Computed values

TiMo3Ga2C2 (#156) was studied in LDA, where its density of states within about 0.2 eV of the Fermi level equals 0.467 states/eV per atom.
a Zr2Sn(100) slab (#129) (d_slab = 4.1 Å) was studied in r²SCAN+rVV10, where its density of states within about 0.2 eV of the Fermi level equals 1.206 states/eV per atom.